Simulation summary

An In atom (neighbours O at 2.13, 2.17, 2.18, 2.26, 2.26 and 2.38 Å; nearest metal Ga at 3.31 Å; 4.84 Å from the defect) at an O vacancy holding one H (charge 0; as H on metal; the missing O was bonded to 1 In and 2 Ga; nearest metals Ga at 1.6 Å, Ga at 1.7 Å, In at 2.9 Å, Ga at 3.1 Å and Ga at 3.2 Å) in amorphous In-Ga-O with In:Ga = 1:2 was studied in LAK on r²SCAN geometries (remark: not checked against measurements; a learned potential made the glass; the isotropic part lacks core polarization; this form is never the stable one in HSE06), where its a_iso(¹¹⁵In) equals 87.0 MHz, its principal value of A(¹¹⁵In) with the smallest magnitude equals 83.0 MHz, its middle eigenvalue of the In-115 hyperfine matrix (ordered by magnitude) equals 83.0 MHz and its ¹¹⁵In A-tensor principal value (largest by absolute value) equals 93.0 MHz. H2 adsorbed on methylated amorphous SiO2 (a model of SiOCH), with 2.8 Si-CH3 and 1.4 OH per nm², carrying the product of O-H* + Mo(NtBu)2(NMe2)2 → O-Mo(NtBu)2(NMe2)* + HNMe2 (1.45 nm² cell) was studied in r²SCAN+rVV10 (remark: one patch of a glass that a learned potential made; the reference surface relaxed to a lower form; the slab may have a lower form), where its shortest distance from the molecule's H to the surface's Mo equals 3.29 angstrom and its adsorbate net charge from Bader analysis equals -0.01 e. Within rev-vdW-DF2//r²SCAN+rVV10, the reaction EtOH → OEt* + H* (by O-H scission; EtOH = ethanol) on bare C54-TiSi2(001) (1.57 nm² cell) (remark: r2SCAN+rVV10 missed its lab check on barriers; the slab has a lower form) is found to have an activation barrier from the adsorbed state of 0.48 eV and a transition-state energy relative to the separated reactants of -0.67 eV. Within r²SCAN+rVV10, single V atom on free-standing ML 1H-WSe₂ with one empty Se column (adsorption minimum, periodically repeated 79-atom sheet) is found to have an E_HOMO − E_vac (atom side) of -4.85 eV and a lowest unoccupied eigenvalue aligned to the electrostatic vacuum potential on the atom's side of -3.85 eV. Within DFT-r2SCAN, magnesium and titanium co-doped zinc blende AlN, 25 at.% Mg and 25 at.% Ti on the cation sublattice (fully relaxed, single Al₂₄Mg₁₂Ti₁₂N₄₈ SQS) (remark: not checked against measurements) is found to have an E − E_wz of 84.1 meV per formula unit. Within r²SCAN+rVV10, a short-circuited IrAl(110)/wurtzite AlN(0001)/IrAl(110) capacitor (8 cation planes thick, CsCl-type IrAl strained to fit the film, abrupt single-domain model, polarized from bottom to top, with one N moved from the film's outermost layer into the electrode at the top interface, one per 83 Å², neutral cell, planes counted from the interface that the polarization points away from) (remark: not checked against measurements; the electrode is strained by up to 5.8%) is found to have an avg. cation Bader charge, cation plane no. 7 of 2.34 e and an avg. cation Bader charge, cation plane no. 8 of 2.20 e. Within optB88-vdW//rev-vdW-DF2, the dissociation of adsorbed SiBr₂CH₃ into adsorbed CH₃ and SiBr₂ on the Si-terminated NbSi₂(101̄2) surface (remark: the same calculation in rev-vdW-DF2 missed its lab check) is found to have a forward activation barrier from the adsorbed reactant of 1.08 eV. Within ωB97X-D3(BJ), the complex of Ir(CH₃)(CO)₃ with Al(CH₃)₂Cl formed when IrCl(CO)₃ and Al(CH₃)₃ exchange ligands in the gas phase (spin singlet) is found to have an iridium–chlorine distance for the bond that the reaction cleaves of 3.64 angstrom, a MBO(Ir–Cl) for the bond broken during the reaction of 0.03, an aluminum–carbon distance for the bond that the reaction cleaves of 3.62 angstrom, a MBO(Al–C) for the bond broken during the reaction of 0.00, an Ir–C distance (bond formed in the reaction) of 2.12 angstrom and an Ir-C Mayer bond order (bond formed by the reaction) of 0.87. Within DFT-r2SCAN, an In atom (bonded to 5 O; to 4 O without the defect; 3.98 Å from the defect) at interstitial H (charge -1; as H on metal; nearest metals In at 1.8 Å, In at 2.1 Å, Ga at 3.3 Å, Zn at 3.4 Å and In at 3.6 Å) in amorphous In-Ga-Zn oxide (In:Ga:Zn = 2:2:1) (remark: such values missed their lab check, which had only other elements; a learned potential made the glass; usually not the lowest form at this charge; the sign means little, as η is near 1) is found to have a QCC C_Q for In-115 of -339 MHz and a quadrupolar asymmetry of 0.96. Within DFT-r2SCAN, an O atom (bonded to 2 In and 1 Ga; 3.60 Å from the defect) at an O vacancy (charge 0; the missing O was bonded to 1 In, 1 Ga and 1 Zn; nearest metals Ga at 1.5 Å, In at 1.9 Å, Zn at 3.0 Å, Zn at 3.4 Å and Zn at 3.7 Å) in amorphous InGaZnO4 of low density (5.24 g/cm³) (remark: not checked against measurements; a learned potential made the glass; with the core hole its sign may differ) is found to have an O 1s binding energy shift in the initial-state approximation, relative to the O mean in the pristine film of 0.24 eV and a change in the atom's initial-state O 1s binding energy on introducing the defect of -0.10 eV. Within DFT-r2SCAN, shear displacement of 1/6[112̄] across the (111) slip plane in ZnS in No. 216 (glide set, p = 2×10²⁰ cm⁻³) (remark: not checked against measurements) is found to have an unstable stacking fault energy γ_usf with relaxation only normal to the slip plane of 748 mJ/m², a normalized displacement at the GSFE curve maximum, with atoms relaxed only normal to the fault plane of 0.5, a theoretical shear strength from the maximum slope of the γ-surface slip path, with relaxation only perpendicular to the slip plane of 11.35 GPa and a GSFE at full slip (normal relaxation only) of 12.5 mJ/m². *CHOH → *HCO + *H over Pt(111) was studied in rev-vdW-DF2 (remark: not checked against measurements), where its reaction energy for separately adsorbed reactants and products equals -0.07 eV.